When a neutral vacant Hf site (Va_Hf) in CaHfO3 (calcium hafnate) (Imma, No. 74) (vs. pure elements, 30 atoms/cell) is calculated with vdW-DF (remark: doubtful: it includes the strain energy of another functional's geometry), the formation energy E_f is 16.8 eV.
When a neutral Ge antisite on the Sn site (Ge_Sn) (site 1 of 2) in SnGe3 (R3m, No. 160) (germanium-rich, 32 atoms/cell) is calculated with GGA-PBEsol, the formation energy E_f is 0.1 eV.